Task: estimate the PBEsol result for Si: silicon with 1 As added and 2 Si removed, structure 1b6782.
Answer: net change in energy since the start -0.74 eV

Q: What does PBEsol give for HfO2: polar orthorhombic HfO2 with 1 C and 3 Si added, and 3 Hf removed, structure dd4fb5?
A: The net change in energy since the start is -1.34 eV.